{"compound": "HfZr2Zn3", "space_group": "I4/mmm", "system": "I4/mmm ordering, 56% unlike pairs", "method": "PET-OMAD-S (machine-learned potential)", "energy difference ΔE with respect to the P4/mmm ordered configuration [meV/atom]": -0.048}
{"compound": "Ti2RuNi2Si5", "space_group": "P4mm", "method": "HSEsol", "remark": "doubtful: it includes the strain energy of another functional's geometry", "energy difference ΔE with respect to the P4/mmm ordered configuration [meV/atom]": -6.645}